Simulation summary

Crystal	Symmetry	Functional	Remark	Result
ordered W₀.₅Mo₀.₅Al₅	P312, No. 149	r2SCAN meta-GGA	-	resistivity from phonons at 300 K (in the basal plane) 10.48 μΩ cm; resistivity from phonons at 300 K (along c) 14.91 μΩ cm; electron-phonon coupling constant λ 0.168; electrons' mean free path at 300 K 22.40 nm
InGaAl₄P₂Sb₄	Cm, No. 8	DFT-LDA	doubtful	mean electron mass 0.08 electron masses
In2Al2AsN3	P3m1	HSE06 hybrid DFT	-	calculated band gap 0.00 eV
C₃Si₅	I4̄2m, No. 121	r2SCAN meta-GGA	-	highest zone-centre vibration of the computed cell 734.0 cm⁻¹